Simulation summary

Within r2SCAN+rVV10, AgCuSe₆ (C2/m, no. 12) is found to have an a of 14.58 Å, a b-axis lattice constant of 3.758 Å, a c-axis length of 7.221 Å, a mass per unit volume of 5.482 g/cm3, a ⟨d_NN⟩ of 2.381 Å and an angle between the a and c axes of the conventional cell of 98.83 degrees.
Within hybrid DFT (HSE06), Fe₂CuPdTe₈ (C2/m, no. 12) (remark: doubtful: the run may have ended in a false, metastable or unconverged electronic or spin state) is found to have a net magnetization of 0.02 μ_B/atom.
MnN₂Se₂ (P3̄m1, no. 164) was studied in r2SCAN+rVV10, where its net magnetization equals 0.60 μ_B/atom.
Within hybrid DFT (HSE06), tetragonal zircon bismuth vanadium tetraoxide (uniaxially strained by +1.5% along [001]) is found to have a calculated lowest direct band-gap energy E_dir of 3.835 eV, a strain energy E_s of 2.117 meV per atom and an axial stress under uniaxial loading (tensile positive) of 3.206 GPa.
Within PET-OMat-S (machine-learned potential), ordered In₀.₄Ga₀.₆As₀.₂Sb₀.₈ (R3m, no. 160) is found to have a lowest optical-branch frequency at the BZ center (negative for an imaginary mode) of 26.67 cm^-1.
Within DFT-PBEsol, Ag₂HgPbS₂Te₂ (C2, no. 5) (uniaxially strained by -2% along [010]) is found to have an electronic DOS in a window of about ±0.2 eV centered on the Fermi energy of 0.251 states/eV per atom, a strain energy E_s of 0.628 meV per atom and an axial stress under uniaxial loading (tensile positive) of -0.346 GPa.
Ag₂CdSiSe₂Te₂ (Pm, no. 6) was studied in PET-OMat-S (machine-learned potential), where its B_0 equals 41 GPa.
PdNiGe2 (P21/m) (-1.2% uniaxial strain along [001]) was studied in hybrid DFT (HSE06), where its calculated VBM–CBM gap equals 0.00 eV.
Mo₇Ni (Im3̄m, no. 229) was studied in DFT-PBEsol, where its average volume per atom equals 14.8 Å³/atom.
Hf2GaN (P63/mmc) was studied in PET-OMat-S (machine-learned potential), where its ΔE_f equals -1.15 eV per atom.
TiPt₂S₃Se₃ (P3m1, no. 156) (under biaxial strain of +0.8% in the (0001) plane) was studied in HSE06+D3, where its calculated VBM–CBM gap equals 0.72 eV.
Os4O5 (Cmcm) was studied in DFT-PBEsol, where its ΔE_f equals -0.14 eV per atom.
Fe₃Ge (Pm3̄m, no. 221) was studied in WC, where its calculated VBM–CBM gap equals 0.00 eV.
NaCuCdS₂ (P3m1, no. 156) (at 6 GPa) was studied in hybrid DFT (HSE06), where its average volume per atom equals 18.3 Å³/atom.
Within hybrid DFT (HSE06), Ta₆Pt₇ (R3̄m, no. 166) is found to have a ΔE_f of -0.55 eV per atom.
TiSn₂PtSe₈ (P2/m, no. 10) was studied in PET-OMat-S+D3(BJ) (machine-learned potential) (remark: doubtful: it relaxed to a cell whose proportions differ from the given one's by over 8%; without LO-TO splitting), where its highest phonon wavenumber at q = 0 (without LO–TO splitting) equals 242 cm^-1.
Pt2NiSi3 (R3m) (-3% biaxial strain in the (11-20) plane) was studied in rev-vdW-DF2, where its electronic DOS in a window of about ±0.2 eV centered on the Fermi energy equals 0.428 states/eV per atom.
Within BEEF-vdW, Sr₂SBr₂ (R3̄m, no. 166) is found to have a lowest optical-branch frequency at the BZ center (negative for an imaginary mode) of 51.06 cm^-1.
Within hybrid DFT (HSE06), B2 NiMn (Pm-3m) (-0.5% biaxial strain in the (001) plane) is found to have a net magnetization of 2.50 μ_B/atom.
Ti₈MnWCo₂ (C2/m, no. 12) was studied in r2SCAN+SOC, where its electronic DOS in a window of about ±0.4 eV centered on the Fermi energy equals 1.204 states/eV per atom.
Within DFT-PBEsol, ordered Hg₀.₅Cd₀.₅S₀.₇₅Te₀.₂₅ (P4mm, no. 99) is found to have an average volume per atom of 23.2 Å³/atom.
Within DFT-PBEsol, YVO4 (I41/amd) (+2% biaxial strain in the (100) plane) is found to have an orientationally averaged effective hole mass (harmonic average) of 4.299 m_e, a strain energy E_s of 9.687 meV per atom and a mean in-plane stress σ_∥ (positive = tensile) of 5.872 GPa.
Within hybrid DFT (HSE06), CsRb₂RhO₄ (I4̄m2, no. 119) (uniaxially strained by -3% along [001]) is found to have a calculated VBM–CBM gap of 1.29 eV.
Cr₈Ru (I4/mmm, no. 139) was studied in GAM (remark: doubtful: it includes the strain energy of another functional's geometry), where its ΔE_f equals 0.22 eV per atom.
Within PET-MAD-S 1.6 (machine-learned potential), Ag₃Al₅ (Pmmm, no. 47) is found to have a lowest optical-branch frequency at the BZ center (negative for an imaginary mode) of 57.47 cm^-1.
Fe₂Mn (Cmcm, no. 63) was studied in DFT (r2SCAN), where its θ_D from elastic constants equals 651.8 K.
Within r2SCAN+D3(BJ), C₁₄H₄S₁₂ (P1̄, no. 2) (under biaxial strain of -3% in the (001) plane) is found to have an electron effective mass m* of 2.43 m_e.
La₃Cd₂Sn₄ (C2/m, no. 12) was studied in HSEsol+SOC, where its calculated VBM–CBM gap equals 0.00 eV.
Within DFT (r2SCAN), Rh₂NiCuAl₄ (Amm2, no. 38) (at 10 GPa) is found to have an average volume per atom of 12.2 Å³/atom.
CoPd₅ (R32, no. 155) was studied in MEAM (force field) (remark: without LO-TO splitting), where its highest phonon wavenumber at q = 0 (without LO–TO splitting) equals 240 cm^-1.
C₂₂H₁₂S₄ (P1̄, no. 2) (at 4 GPa) was studied in HSE06+D3, where its longest S–neighbour distance in the first coordination sphere equals 1.732 Å and its volume change equals -16.91 %.
CaBiF₆ (P3, no. 143) was studied in DFT (r2SCAN) (remark: doubtful: it includes the strain energy of another functional's geometry), where its energy relative to the R3̄ ordering equals 16.18 meV per atom.